At the HSE06 + spin-orbit coupling level, hole carriers in Rb3MgH5 (space group I4/mcm) shows a thermopower at 300 K for a doping level of 1e+18 cm⁻³ of 522 μV K⁻¹, a thermopower at 300 K for a doping level of 1e+19 cm⁻³ of 326 μV K⁻¹, a thermopower at 300 K for a doping level of 1e+20 cm⁻³ of 147 μV K⁻¹ and a thermopower at 300 K for a doping level of 1e+21 cm⁻³ of 44 μV K⁻¹.
According to r2SCAN + spin-orbit coupling, holes in Li2PtH2 (space group Immm) (remark: The undoped crystal's own electrons and holes change the coefficient by 10 μV/K or more up to 10²¹ per cm³ at 300 K, up to 10²¹ at 600 K and up to 10²¹ at 900 K, and the second set's often at heavier doping and lower temperature too. Those values hang on the overlap, and on giving electrons and holes the same relaxation time. r2SCAN can close a real gap. HSE06 gives these bands no gap) has a thermopower at 300 K for a doping level of 1e+18 cm⁻³ of 6 μV K⁻¹, a thermopower at 300 K for a doping level of 1e+19 cm⁻³ of 6 μV K⁻¹, a thermopower at 300 K for a doping level of 1e+20 cm⁻³ of 5 μV K⁻¹ and a thermopower at 300 K for a doping level of 1e+21 cm⁻³ of 2 μV K⁻¹.